{"compound": "cubic La3YAl4O12", "space_group": "Im-3m, no. 229", "system": "at 3 GPa", "method": "HSE06@PBE", "theoretical E_gap [eV]": 5.08}
{"compound": "tetragonal ordered EuCd0.5Zn0.5", "space_group": "P4/mmm, no. 123", "method": "PBEsol", "theoretical E_gap [eV]": 0.00}
{"compound": "B3 AlSb", "method": "GW (G0W0@PBE)", "theoretical E_gap [eV]": 1.71, "measured": "band gap 1.63 eV (300 K)"}
{"compound": "Sn3STe2", "space_group": "P3m1", "system": "P3m1 order with 17% unlike pairs", "method": "r2SCAN", "theoretical E_gap [eV]": 0.00}